DFT results

Within LDA, the (010) surface of Rb2Pd3S4 (Fddd) (5.4 Å film) (remark: doubtful: it includes the strain energy of another functional's geometry) is found to have a γ_surf of 0.91 J/m^2.

The neutral Cu interstitial in rhombohedral PbIn2Br6 (R3) (36-atom supercell) was studied in r2SCAN, where its calculated largest gap near E_F equals 1.122 eV and its calculated HOMO-LUMO gap equals 0.402 eV.

Within AM05, an Ir dopant on a Ti site in ilmenite-type TiZnO3 (1 out of 8) is found to have a total magnetic moment per cell of 0.998 Bohr magnetons and a largest atomic spin magnetic moment of 0.576 Bohr magnetons.

A 2D sheet of triclinic VHgO3 (P-1) (1L) was studied in EV93, where its CBM depth below vacuum equals 4.80 eV.

Within PET-MAD-S 1.6+D3(BJ) (machine-learned potential), a Br dopant on a S site (5-fold site) in orthorhombic InCuSrS3 (Cmcm) (1 out of 18) is found to have a ΔE_sub of 0.02 eV.

A Br dopant on a Te site (site 2 of 2) in monoclinic Sn6S2SeTe3 (C2/m) (1 out of 9) was studied in HSE06 (remark: doubtful: it includes the strain energy of another functional's geometry), where its ΔE_sub equals -0.21 eV.

Within r2SCAN, a neutral Ni vacancy defect in tetragonal NiPd3 (P4/mmm) (32-atom supercell) is found to have an average DOS within approximately ±0.4 eV of the Fermi level of 1.011 states/eV per atom, an electron spin polarization in an energy window around E_F of -47.40 %, a total magnetic moment per cell of 14.17 Bohr magnetons and a largest atomic spin magnetic moment of 1.130 Bohr magnetons.

Within HSE06, a (001) surface slab of Au2Ba3Ge4 (roughly 9 angstroms thick, using the ordered phase's crystallographic axes, outermost barium atoms replaced by calcium) is found to have a calculated bandgap of 0.00 eV.

A neutral Pd vacancy defect (site 1 of 2) in tetragonal AuPd4Sc5 (P4/mmm) (40-atom supercell) was studied in r2SCAN, where its mean radial displacement of the defect's first coordination shell (positive outward) equals -0.039 Å and its displacement d_max of the most displaced host atom equals 0.223 Å.

Within r2SCAN+D3(BJ)-ATM+SOC, tetragonal Zn3Hg2S4Se (I-4m2) is found to have a hole conductivity effective mass (directional harmonic mean) of 0.266 m0.

monoclinic ordered BaAs1.5P1.5 (Cm) was studied in PBEsol, where its average volume per atom equals 25.5 Å3/atom.

A neutral N vacancy in Mg4In2N (I41/amd) (28-atom cell) was studied in HSE06, where its average DOS within approximately ±0.4 eV of the Fermi level equals 0.209 states/eV per atom.